Calculated properties

amorphous SiO2 with 4.1 OH per nm², carrying the product of O-H* + Mo(cht)(CO)3 → O-Mo(CO)3(cht·H)*, reaction Mo(CO)3(cht·H)* + H2 → MoH(CO)3* + cht·H2, 1.45 nm² cell, gas at 10 Pa
functional: transition-state theory on HSE06-D3(BJ)//r2SCAN+rVV10
remark: not checked against measurements; one patch of a glass that a learned potential made; the slab has a lower form
Arrhenius activation energy of the reaction from the adsorbed state (250 °C): 1.10 eV
log10 of the rate constant of the reaction from the adsorbed state in s⁻¹ (250 °C): -0.1
log10 of the reverse rate constant in s⁻¹ (250 °C): 4.4
Arrhenius activation energy of desorption of the gaseous product (250 °C): 1.04 eV
log10 of the rate constant of desorption of the gaseous product in s⁻¹ (250 °C): 8.6
log10 of the reaction probability per collision (250 °C): -12.8

a-Si3N4 (F: 4.3 nm⁻², NH: 4.3 nm⁻²), reaction N-H* + Ru(tmm)(CO)3 → N-Ru(CO)3(tmm·H)* (Ru(tmm)(CO)3 = tricarbonyl(trimethylenemethane)ruthenium), 1.16 nm² cell, gas at 10 Pa
functional: transition-state theory on r2SCAN+rVV10
remark: this method missed its lab check on sticking probabilities; its edge-sharing tetrahedra may be unusually reactive; one patch of a glass that a learned potential made; the saddle may be that of another motion; the slab has a lower form
Arrhenius activation energy of the reaction from the adsorbed state (250 °C): 1.42 eV
log10 of the prefactor of the reaction from the adsorbed state in s⁻¹ (250 °C): 12.4
log10 of the rate constant of the reaction from the adsorbed state in s⁻¹ (250 °C): -1.2
log10 of the reverse rate constant in s⁻¹ (250 °C): 2.2
log10 of the forward rate per site in s⁻¹, ignoring the reverse reaction (250 °C): -8.7

amorphous Al2O3 with 7.2 OH per nm², reaction [C2H5O]* + Mo(PhEt)2 → [C2H5O]Mo(PhEt)* + PhEt (Mo(PhEt)2 = bis(ethylbenzene)molybdenum) at a full inhibitor layer of ethanol (bound by EtOH + OH* → C2H5O* + H2O; 5.4 per nm²), 1.11 nm² cell, gas at 10 Pa
functional: transition-state theory on optB88-vdW//r2SCAN+rVV10
remark: not checked against measurements; an unconfirmed saddle; crowded by its periodic images; one patch of a glass that a learned potential made; the slab has a lower form; with estimated vibrations
Arrhenius activation energy of the reaction from the adsorbed state (250 °C): 2.70 eV
log10 of the rate constant of the reaction from the adsorbed state in s⁻¹ (250 °C): -13.8

bare W(110), reaction HfCp(NMe2)3 → C11H22HfN3* + H* (by C-H scission; HfCp(NMe2)3 = (cyclopentadienyl)tris(dimethylamido)hafnium) at a full inhibitor layer of 1-hexyne (bound by BuCCH → C6H9* + ½ H2; 5.4 per nm²), 1.48 nm² cell, gas at 10 Pa
functional: transition-state theory on r2SCAN+rVV10
remark: not checked against measurements; from a constrained structure, not a true saddle; with estimated vibrations
Arrhenius activation energy of the reaction from the adsorbed state (250 °C): 4.96 eV
log10 of the prefactor of the reaction from the adsorbed state in s⁻¹ (250 °C): 8.2
log10 of the rate constant of the reaction from the adsorbed state in s⁻¹ (250 °C): -39.6
log10 of the reaction probability per collision (250 °C): -53.6